monoclinic HfO2 [P21/c], interstitial Hf, charge +1, spin 1/2, about C1 symmetry, nucleus: O with 4 Hf at 2.11 to 2.25 Å, 3.35 Å from the atom with the most spin; PBEsol on HSE06 geometries; a_iso(¹⁷O): -12.6 MHz; oxygen-17 anisotropic hyperfine constant b, defined by A∥ = a + 2b: -3.21 MHz; ¹⁷O CQ: -0.88 MHz; net spin within the atom's Voronoi cell: 0.047 electrons
α-quartz silicon(IV) oxide, Se_O defect, charge -1, spin 1/2, about C1 symmetry, nucleus: O with 2 Si at 1.60 to 1.69 Å, 1.69 Å from the atom with the most spin; DD-PBE0 on HSE06 geometries (remark: this charge is never the stable one); a_iso(¹⁷O): -105 MHz; oxygen-17 anisotropic hyperfine constant b, defined by A∥ = a + 2b: -17.9 MHz; ¹⁷O CQ: -4.28 MHz; net spin within the atom's Voronoi cell: 0.118 electrons